Simulation summary

According to HSE06, VIn3O6 [R3] has a largest spin moment on one atom of 1.860 μB.
According to PBEsol, the (11-20) surface of SrMnF6 [R-3m] (7.1 Å film) has a largest spin moment on one atom of 2.453 μB.
According to PBEsol, Cs2MnCl4Br2 [I4/mmm] has a largest spin moment on one atom of 2.876 μB, a magnetocrystalline anisotropy (positive for an easy axis) of -0.057 meV/atom, a magnetocrystalline anisotropy per volume (positive for an easy axis) of -0.304 MJ/m³ and an orbital moment of the most magnetic element of -0.006 μB.
At the HSE12 level, the (10-10) surface of PdNiF6 [R-3] (4.3 Å film) (remark: doubtful: the run may have ended in a false, metastable or unconverged electronic or spin state) shows a largest spin moment on one atom of 2.370 μB.
At the PBEsol+U level, Cs2MnF5 [P4/mmm] (remark: not the ground state) shows a largest spin moment on one atom of 3.727 μB.
At the PBEsol level, a neutral missing Cu atom (V_Cu) in copper(III) fluoride [P6322, hexagonal] (calculated in a cell of 24 atoms) shows a largest spin moment on one atom of 0.763 μB.
According to PBEsol, MnSrBa2S5O [I4mm, tetragonal] (remark: doubtful) has a largest spin moment on one atom of 2.275 μB.
According to rev-vdW-DF2, a 2D sheet of VHf3Te8 [R-3m, rhombohedral] (2 layers thick) (remark: doubtful) has a largest spin moment on one atom of 1.579 μB.